{"compound": "Cs4Te3SeS2", "space_group": "P1, #1", "system": "wavelength: 10600", "method": "at 10600 nm, r2SCAN carried to HSE06's gap by Miller's rule", "max. d_eff (phase-matched, λ = 10600 nm) [pm/V]": 31.59, "phase-matched figure of merit d_eff²/n³ at 10600 nm [pm²/V²]": 102.28, "orientationally averaged second-order non-linear coefficient d for a 10600 nm pump [pm/V]": 170.29, "maximum second-order NLO coefficient d with the second harmonic co-polarized with the 10600 nm pump [pm/V]": 387.82}